Computed values

RPBE on r²SCAN geometries predicts that one impact of a neutral 25 eV Xe atom on silicon (100) (clean p(2×2) buckled-dimer starting surface, added chlorine coverage 10.2 nm⁻²) (perpendicular incidence, path 1.55 Å from one Cl lying 0.7 Å below the top and 1.81 Å from a second Cl lying 1.9 Å below the top, slab temperature 0 K) (remark: not checked against measurements; one trajectory, not a mean) has a residual energy change ΔE (relaxed slab and departed species at rest minus unperturbed slab and free projectile) of 3.16 eV.

PBEsol on r²SCAN geometries predicts that one impact of a neutral 5 eV O atom on clean TiN(100) surface (normal incidence, impact line 1.08 Å from a top N atom and 1.12 Å from a Ti atom 0.2 Å below the top, slab at 0 K) (remark: not checked against measurements; one trajectory, not a mean) has a ΔE_lasting = E(relaxed slab with O) + E(whatever left it, at rest) − E(untouched slab) − E(free O) of -6.10 eV.

PBEsol on r²SCAN geometries gives one impact of a neutral 50 eV Ar atom on chlorinated monoclinic HfO₂(1̄11) with 2.3 terminal and 6.9 bridging Cl per nm² (normal incidence, impact parameter 0.48 Å to Cl (1.1 Å above the top) and 1.72 Å to Hf (0.6 Å below the top), slab at 0 K) (remark: not checked against measurements; one trajectory, not a mean) a residual energy change ΔE (relaxed slab and departed species at rest minus unperturbed slab and free projectile) of 2.07 eV.